DFT results

formula; system; functional; In-P Wiberg bond order (bond to the leaving group); IAO atomic charge at the In centre [e]; leaving P atom charge (IAO) [e]
third transition state in the aqueous cleavage of the In-P bond of In(OH)2(H2O)-PH2 (a cluster model of InP) by acetic acid; "3 further explicit waters, etchant at 1 mol/L, a path on which the metal first binds the new group; at this point: H transfer"; ωB97M-V/SMD//B3LYP-D4; 0.67; 1.37; -0.09